Simulation summary

Q: What does PBEsol ΔSCF on r2SCAN+rVV10 geometries give for a surface Zn atom (bonded to 4 O, and to O of the adsorbate; 2.5 Å below the adsorbate-free surface's top heavy atom) beside reacted CO2 (turned into CHO3 (with OH from the slab, on In and Zn)) on a-InGaZnO4 with OH coverage of 6.9 nm⁻² (adsorbate coverage of 0.86 per nm²) (remark: its lab check passed, but had no case like this; one small patch, and a learned potential made the glass; the surface is metastable, as it has a lower form; its calibration, in a metal, may not carry over; other products may be lower)?
A: The core-level Zn 2p3/2 binding energy (from the vacuum level of the adsorbate-free surface, calibrated to one measured line) is 1025.89 eV.

Q: What does PBEsol ΔSCF on r2SCAN+rVV10 geometries give for a surface Zn atom (bonded to 2 F and O, and to Cl of the adsorbate; 1.4 Å below the adsorbate-free surface's top heavy atom) beside reacted HfCl4 (split into Cl3Hf (on F, O and Zn) and Cl (on Zn)) on fluorinated wurtzite ZnO(10-10), with 11.9 F per nm² (coverage 0.75 per nm²) (remark: its lab check passed, but had no case like this; the surface is metastable, as it has a lower form; its calibration, in a metal, may not carry over; other products may be lower)?
A: The core-level Zn 2p3/2 binding energy (from the vacuum level of the adsorbate-free surface, calibrated to one measured line) is 1028.80 eV.